First-principles data

HSE06 hybrid DFT predicts that tetragonal LuLaS2 (P4/mmm) has an elastic tensor component C13 of 26.65 GPa, an elastic tensor component C33 of 232.4 GPa, an elastic tensor component C44 of 20.88 GPa and a νH of 0.306.
Experimentally, AlTi2C (P63/mmc) has a density of 4.11 g/cm³. r2SCAN meta-GGA predicts that rhombohedral AlTi2C (R-3m) has an a of 3.056 Å, a c-axis length of 20.66 Å, a density ρ of 4.016 g/cm³ and a mean nearest-neighbour distance of 2.302 Å.
DFT (PBEsol) predicts that hexagonal Cd5Pt (P-62m) has an E_form of -0.13 eV per atom.
When CuBr (F-43m) at ambient pressure is measured, the band gap is 3.08 eV. DD-r2SCANH predicts that γ-CuBr (under an applied pressure of 0.5 GPa) has a theoretical minimum direct band gap of 1.723 eV.